Simulation summary

Within transition-state theory on rev-vdW-DF2//r2SCAN+rVV10 (no better than guessing on published processes), the initial uptake of bis(ethylcyclopentadienyl)ruthenium after the inhibitor 3-hexyne (100 Pa; a layer with a one-molecule gap in each cell wherever it stays) on bare Mo(110) versus methylated amorphous SiO2 (a model of SiOCH), with 2.8 Si-CH3 and 1.4 OH per nm² (precursor at 10 Pa) (remark: this method missed its lab check on sticking probabilities; first steps on ideal surfaces, not a film's selectivity; one patch of a glass that a learned potential made; the slab may have a lower form; this approach missed its lab check on selectivity; uptake on Mo(110) is rough; uptake on SiOCH may be too high) is found to have a base-10 logarithm of the uptake rate on Mo(110) relative to SiOCH at 250 °C of 13.4 and a base-10 logarithm of the uptake rate on Mo(110) relative to SiOCH at 350 °C of 10.5.